PBE gives Pb2Bi (P6/mmm) a density of 10.77 g/cm³, a mean distance to the nearest neighbour of 3.333 Å, a lattice constant a of 5.671 Å, a lattice constant c of 3.450 Å and a mean distance from the Pb site to its 11 nearest neighbours of 3.539 Å.
PBEsol predicts that MgZnO2 (R-3m) (-2% uniaxial strain along [0001]) has an energy relative to the unstrained cell of 3.339 meV/atom and a uniaxial stress, positive in tension of -5.392 GPa.
PBEsol predicts that TiO2 (P6222) has a calculated smallest direct gap of 3.501 eV. As measured, TiO2 (anatase, I41/amd) has a smallest direct gap of 3.5 eV.
PBE0 predicts that WMoSTe3 (P3m1) has a calculated smallest direct gap of 1.775 eV.